{"compound": "(110) surface of germanium with every outermost atom terminated by a single hydrogen atom", "system": "etch step (*Ge)(*GeH)2Ge(CH3) + HCl(g) → (*Ge)(*GeH)GeCl(CH3) + *GeH2 (HCl breaking the Ge-Ge chain bond), A_cell = 1.36 nm²", "method": "HSE06-D3(BJ)//r2SCAN+rVV10 with a ωB97M-V cluster correction", "remark": "not checked against measurements", "ΔE_ads prior to reaction (< 0 when bound) [eV]": -0.13, "reaction energy from separated reactants to product [eV]": 1.54}
{"compound": "layered hexagonal (held flat) AlN with In on 8.33% of the cation sites and Lu on 8.33% of the cation sites", "system": "stress-free, one quasi-random Al40In4Lu4N48 cell", "method": "r2SCAN", "remark": "not checked against measurements", "unit-cell parameter a [Å]": 3.377, "lattice parameter c [Å]": 4.315}
{"compound": "clean GaAs(110)", "system": "N atom (bonded to 2 C and Zr, and to Ga of the surface; one of 2 alike) of intact adsorbed Zr(NMe2)4, coverage = 0.74/nm2", "method": "PBEsol ΔSCF on r2SCAN+rVV10 geometries", "remark": "its lab check passed, but had no case like this", "N 1s binding energy (referenced to the vacuum level of the adsorbate-free surface, calibrated to one measured line) [eV]": 403.78}
{"compound": "w-AlN", "system": "complex formed by a scandium dopant on an aluminum site and a nitrogen interstitial, charge q = +1, electron spin 1, symmetry ≈ Cs", "method": "DD-PBE0 on HSE06 geometries", "total net spin on aluminum atoms [electrons]": 0.12, "total net spin on nitrogen atoms [electrons]": 1.82, "total net spin on scandium atoms [electrons]": 0.06}
{"compound": "Hf", "space_group": "#194", "system": "[10-10] tensile deformation with full transverse and shear relaxation", "method": "r2SCAN", "remark": "past the first instability in r2SCAN", "bond length d of the most stretched Hf–Hf pair at a tensile strain of 7.5% [Å]": 3.362, "bond length d of the most stretched Hf–Hf pair at a tensile strain of 10% [Å]": 3.419, "bond length d of the most stretched Hf–Hf pair at a tensile strain of 12.5% [Å]": 3.478, "bond length d of the most stretched Hf–Hf pair at a tensile strain of 15% [Å]": 3.538, "bond length d of the most stretched Hf–Hf pair at a tensile strain of 17.5% [Å]": 3.599, "bond length d of the most stretched Hf–Hf pair at a tensile strain of 20% [Å]": 3.662}
{"compound": "aqueous Si–F bond breaking by H2O with HF as promoter in SiH(SiH3)2–F (cluster model for Si following halogen-based etching)", "system": "adduct-free direct pathway, 1 M etchant, 3 added explicit waters", "method": "DLPNO-CCSD(T)/CBS//B3LYP-D4 plus ωB97M-V/SMD solvation", "remark": "this method missed its lab check", "free energy of the product complex with respect to the isolated reactants at 25 °C [kJ/mol]": 50.6}
{"compound": "an As dangling bond (backed by one Al, one Ga and one In) near the interface of Al2O3 on As-terminated In0.5Ga0.5As(001)", "system": "1.1 Å into the In0.5Ga0.5As from interface 1, the upper As-terminated (001) face of In0.5Ga0.5As against Al2O3, total charge 0, reaction: among the atoms of As• + NH3, a step that breaks As-As and N-H and forms As-H and As-N", "method": "r2SCAN", "remark": "one path at one site in one model; a more direct path may be much lower; only H's modes are counted, with one too many at the saddle; not checked against measurements", "forward-barrier shift from zero-point motion with hydrogen [eV]": -0.144, "ZPE(TS) − ZPE(initial state), D isotope [eV]": -0.102, "zero-point correction to the reverse barrier with hydrogen [eV]": -0.028, "ΔZPE of the reverse barrier with deuterium [eV]": -0.020, "ZPE(final state) − ZPE(initial state), H isotope [eV]": -0.116, "reaction ZPE change, products minus reactants, with D [eV]": -0.082}
{"compound": "Σ3 (111)[1-10] symmetric tilt CSL boundary in CsCl-type IrAl with Ir substituted by Mg", "system": "1 solute atom per 0.62 nm²", "method": "RPBE", "remark": "not checked against measurements; the fracture surfaces are metastable", "effect of solute on work of separation, per solute atom, Rice-Wang (positive = cohesion-enhancing, negative = embrittling), ground-state solute site on either fracture surface [eV]": -1.68}
{"compound": "β-Si3N4(0001) with 6.0 F and 6.0 NH per nm²", "system": "etch step (*N)2(*NH)SiF + HCl(g) → (*N)(*NH)SiClF + *NH (HCl breaking the Si-N back bond (to *N)), 1.50 nm² cell", "method": "HSE06-D3(BJ)//r2SCAN+rVV10 with a CCSD(T) cluster correction", "remark": "r2SCAN+rVV10 missed its lab check on barriers; a higher saddle may lie on the way; the saddle covers only a later part of the step; the saddle covers only part of the step", "activation energy of the reverse reaction [eV]": 0.10}
{"compound": "indium gallium oxide (amorphous, 2 In per 1 Ga)", "system": "13 O atoms (those within 4 Å of the defect) at interstitial H (charge -1; as H on metal; nearest metals In at 1.8 Å, In at 1.8 Å, Ga at 3.0 Å, Ga at 3.1 Å and In at 3.3 Å)", "method": "r2SCAN", "remark": "not checked against measurements; a learned potential made the glass; usually not the lowest form at this charge; without the cell's charged background, about 0.2 eV higher per unit of positive charge", "mean O 1s ΔBE (initial state, same atoms, defective minus defect-free) [eV]": -0.07}
{"compound": "ZrC", "space_group": "Fm-3m", "system": "In on Zr's site", "method": "PBEsol on r2SCAN geometries", "remark": "not checked against measurements", "heat of solution of indium (references: bulk In and bulk Zr) [eV]": 6.09}
{"compound": "initially bare bixbyite Y2O3(111), after replacing 1.5 O per nm² by S", "system": "1.94 nm² cell", "method": "r2SCAN+rVV10", "E_HOMO of the slab's top half (vs. vacuum level) [eV]": -5.67, "LUMO level of the upper half of the slab relative to vacuum [eV]": -2.83}
{"compound": "HfSiO4", "space_group": "#141", "system": "complex formed by a lanthanum dopant on a hafnium site and a phosphorus dopant on a silicon site, charge +1, spin 1/2, about C2v symmetry, nucleus: Si with 4 O at 1.61 to 1.62 Å, 4.18 Å from the atom with the most spin, mean of 2 alike", "method": "HSE06", "remark": "the isotropic part lacks core polarization", "isotropic ²⁹Si hyperfine parameter A_iso [MHz]": 8.41, "anisotropic ²⁹Si hyperfine constant b (A∥ = a + 2b) [MHz]": -0.47}
{"compound": "polar orthorhombic (Pca21) HfO2 with Sc on 12.5% of the cation sites and compensating vacancies on 3.12% of the O sites", "system": "(001) film at +2% biaxial strain, one quasi-random Hf28Sc4O62 cell, lowest unconstrained path found for polarization reversal in 32 formula units", "method": "LDA", "remark": "not checked against measurements; the path passes a structure below both polar states", "ferroelectric switching barrier [meV per formula unit]": 24.3}
{"compound": "aqueous conversion of [Ta(C6H4O2)2(OH)(H2O)2] (pentagonal bipyramidal, singlet, ligand bound by 4 phenolic O) to [Ta(C6H4O2)(C6H5O2)(OH)2(H2O)] (octahedral, singlet, ligand bound by 3 phenolic O, protonated at phenolic O)", "system": "balanced by liquid water; ligand, in any protonation state: catecholate", "method": "PBE0-D3(BJ)/SMD//B3LYP-D4 with no outer waters", "remark": "not checked against measurements", "standard Gibbs energy change at 25 °C [kJ/mol]": -7.4}
{"compound": "polar orthorhombic (Pca21) Hf0.5Zr0.5O2 with Sr on 6.25% of the cation sites and W on 6.25% of the cation sites", "system": "zero external stress, one Hf14Zr14Sr2W2O64 SQS supercell, one domain, index 1 for the long axis and 3 for the polar axis, pointing along P relative to fluorite", "method": "LDA", "remark": "not checked against measurements", "elastic stiffness constant C11 [GPa]": 367, "elastic stiffness constant C22 [GPa]": 378, "elastic stiffness constant C33 [GPa]": 358, "elastic stiffness constant C23 [GPa]": 133, "elastic stiffness constant C13 [GPa]": 125, "elastic stiffness constant C12 [GPa]": 153}